Calculated properties

1. KNiAu3C6N6 (space group P312), neutral N_C center, 34-site supercell, all Δμ = 0 relative to the elemental phases: GGA-PBEsol E_form 0.2 eV
2. BaIr2 (space group P4332): TASK calculated band-gap energy 0.0 eV
3. Al8P2As3Sb3 (space group Cm), Sn_Sb center (site 3 of 3), 1 out of 6: HSE calculated width of the largest electronic gap close to EF 0.596 eV, calculated HOMO-LUMO gap 0.000 eV
4. Y2IrSi(010) (space group Amm2), thickness t = 8.3 Å: optB88-vdW work function φ 3.0 eV
5. Ti3Co2Cu3 (space group P-62m): r2SCAN+rVV10 mean density of states in a window of roughly ±0.2 eV centred on EF 0.570 states/eV per atom
6. NiAlGe (space group F-43m), (110) surface, 5.9 Å film: SG4 (remark: doubtful: it includes the strain energy of another functional's geometry) surface energy per unit area 1.6 J m-2
7. Y4ZnGa3 (space group Imm2), (100) surface, 9.9 Å film: r²SCAN work function φ 3.2 eV
8. Li2YLuF8 (space group I-4): DFT-LDA (remark: doubtful: it includes the strain energy of another functional's geometry) energy relative to the composition-weighted average of LiYF4 and LiLuF4 in their I41/a forms 0.190 meV atom⁻¹
9. Ba8Bi5Se (space group I-4), neutral He_i center, 28-site supercell, all Δμ = 0 relative to the elemental phases: DFT-LDA (remark: doubtful: it includes the strain energy of another functional's geometry) E_form 0.3 eV
10. NiZnAs (space group F-43m), Al substituting for Zn, 1 in 8: r²SCAN mean density of states in a window of roughly ±0.4 eV centred on EF 0.396 states/eV per atom
11. BaMg2Sb2 (space group C2/c), Se_Sb center, 1 out of 16: GAM (remark: doubtful) net spin magnetic moment per cell 1 Bohr magnetons
12. In7GaSe4S4 (space group P1), Br substituting for Se (site 1 of 4), 1 in 8: optB88-vdW (remark: doubtful: the moment doesn't fit the electron count, so bands are partly filled on this k-mesh) calculated width of the largest electronic gap close to EF 0.501 eV, calculated HOMO-LUMO gap 0.000 eV
13. Ti2Cu3Al3 (space group Pmmm), neutral Ti_Al center (site 1 of 3), 32-site supercell: r²SCAN (remark: doubtful: the average over energy may be far from the value at the Fermi level itself, and can even change the other way) mean density of states in a window of roughly ±0.4 eV centred on EF 0.718 states/eV per atom
14. TiAuAl2 (space group P4/mmm): AM05+SOC mean density of states in a window of roughly ±0.4 eV centred on EF 0.484 states/eV per atom
15. La6GeTe3S2 (space group C2/m), (010) surface, 12.9 Å film: HSE (remark: doubtful: it includes the strain energy of another functional's geometry) surface energy per unit area 0.8 J m-2
16. CaLaZn(100) (space group I4mm), thickness t = 3.6 Å: r²SCAN average nearest-neighbor distance 3.083 Å, height difference between the highest and lowest nuclei in the film 3.240 Å, minimum distance between any two atoms 2.936 Å
17. LaCrCl2F4 (space group I4/mmm): optPBE-vdW (remark: doubtful) conduction-band effective mass 1.00 m_0
18. VOF3 (space group P21/c), nanosheet, 2 layers thick: DFT-LDA VBM depth below vacuum 10.0 eV
19. HfCoSi (space group P4/nmm), (100) surface, 9.2 Å film: BEEF-vdW work function φ 4.2 eV
20. ZrSn4S2Se8 (space group Cm): r2SCAN+D3(BJ) average spacing between adjacent layers 6.215 Å
21. CaMgCu (space group P21/c), Li_Mg center, 1 out of 8: r2SCAN+SOC (remark: doubtful: it includes the strain energy of another functional's geometry) substitution energy E_sub 0.2 eV
22. MgScRhPd (space group F-43m), (110) surface, 4.5 Å film: vdW-DF3-opt1 work function φ 4.1 eV
23. MgPb2SSe2(100) (space group Imm2), thickness t = 6.1 Å: HSE VBM depth below vacuum 4.3 eV
24. TaVFe4 (space group F-43m), Ni_Fe center, 1 out of 16: PET-OMat-S (machine-learned potential) substitution energy E_sub 0.0 eV